We ran r²SCAN on a (0001) slab of hexagonal Rh₂Cr (P6₃/mmc) (film 12.7 angstroms in thickness) and found that its average DOS within approximately ±0.2 eV of the Fermi level is 0.732 states/eV per atom.
When a (10-11) slab of hexagonal Co₆ScGe₆ (P6/mmm) (film 11.3 angstroms in thickness) is calculated with PBEsol, the average DOS within approximately ±0.2 eV of the Fermi level is 0.720 states/eV per atom.
When a (110) slab of tetragonal Zr₅Sc₄ (I4/mmm) (film 20.2 angstroms in thickness) is calculated with PBEsol, the average DOS within approximately ±0.2 eV of the Fermi level is 1.494 states/eV per atom.
When hexagonal ZnLi₂Si (P6₃/mmc) is calculated with LDA, the average DOS within approximately ±0.2 eV of the Fermi level is 0.088 states/eV per atom.
When a (100) slab of tetragonal BiYLa (P4/nmm) (film 6.9 angstroms in thickness) is calculated with r²SCAN, the average DOS within approximately ±0.2 eV of the Fermi level is 1.486 states/eV per atom.
When a (110) slab of tetragonal ZnMgSr₂ (P4/mmm) (film 13.7 angstroms in thickness) is calculated with rMS-RPBEl, the average DOS within approximately ±0.2 eV of the Fermi level is 0.851 states/eV per atom.
When the (110) surface of Ti2CoCu (Fm-3m) (8.4 Å film) is calculated with LDA, the average DOS within approximately ±0.2 eV of the Fermi level is 1.081 states/eV per atom.
We ran PBEsol on a (10-10) slab of rhombohedral TaCaN₂ (R-3m) (film 4.5 angstroms in thickness) and found that its average DOS within approximately ±0.2 eV of the Fermi level is 0.381 states/eV per atom.
When a (100) slab of tetragonal In₃Ti (I4/mmm) (film 4.2 angstroms in thickness) is calculated with r²SCAN (remark: doubtful), the average DOS within approximately ±0.2 eV of the Fermi level is 0.893 states/eV per atom.
When cubic ZnRhSc₂ (Fm-3m) is calculated with rMS-RPBEl, the average DOS within approximately ±0.2 eV of the Fermi level is 0.574 states/eV per atom and the mean carrier speed at the Fermi energy is 5.696 10⁵ m/s.
When a (001) slab of orthorhombic Nb₂TaGe₆ (C222) (film 13.5 angstroms in thickness) is calculated with r²SCAN, the average DOS within approximately ±0.2 eV of the Fermi level is 0.620 states/eV per atom.
When a (111) slab of cubic SnCu₃ (Pm-3m) (film 8.8 angstroms in thickness) is calculated with rMS-RPBEl, the average DOS within approximately ±0.2 eV of the Fermi level is 0.433 states/eV per atom.